Calculated properties

| formula | method | remark | ΔE$_{elec}$ of reaction [eV] | Gibbs reaction energy at 200 °C, all gases at 1 bar each [eV] | Gibbs reaction energy at 300 °C, all gases at 1 bar each [eV] | Gibbs reaction energy at 400 °C, all gases at 1 bar each [eV] |
|---|---|---|---|---|---|---|
| reaction Co(CO)3(NO)(g) + 2 SiH3CH3(g) → CoSi2(s) + HCN(g) + 4 CO(g) + 11/2 H2(g) | RPBE//rev-vdW-DF2 | this method missed its lab check, putting depositions too far uphill | 3.45 | -1.75 | -2.66 | -3.58 |